Simulation summary

1. AuGaTe2 (P1): HSE06+D3(BJ) computed bandgap 0.0 eV
2. rhombohedral zirconium(IV) selenide (No. 166): GW (G0W0 from HSE06) computed bandgap 1.2 eV; vs experiment: ZrSe2 (P-3m1): band gap = 1.2 eV
3. tetragonal Ti₄WIr₃ (No. 139): HISS computed bandgap 0.0 eV
4. tetragonal tin monocarbide (No. 136): HSE06 computed bandgap 1.9 eV
5. tetragonal InAuSb₂ (No. 115), on the lattice of InGaSb2: TPSS computed bandgap 0.0 eV
6. B8 baria: HSE06 computed bandgap 3.7 eV; vs experiment: BaO (Fm-3m): band gap = 4.2 eV (single crystal)
7. monoclinic Cd₂Si₂AsP₃ (No. 5): DD-r2SCANH computed bandgap 2.0 eV
8. Al3NP2 (P3m1): HSE06 computed bandgap 0.9 eV
9. tetragonal C3A (No. 139), at 6 GPa: HSE06 computed bandgap 4.4 eV
10. tetragonal Ti₄WC₄ (No. 87): optB88-vdW computed bandgap 0.0 eV
11. trigonal RbKZn₂P₂ (No. 164): HSE06 computed bandgap 1.5 eV
12. monoclinic Mg₂Cd₄S₃Se₃ (No. 8): HSE06 computed bandgap 1.3 eV
13. trigonal CaInVF₆ (No. 149): HSEsol computed bandgap 3.2 eV
14. hexagonal CaLa₃ (No. 187): HSE06 computed bandgap 0.0 eV
15. orthorhombic boron monoselenide (No. 42): r2SCAN+D3(BJ) computed bandgap 2.1 eV
16. HfZrCo2Zn (Imm2), +1.5% uniaxial strain along [010]: HSE06 computed bandgap 0.0 eV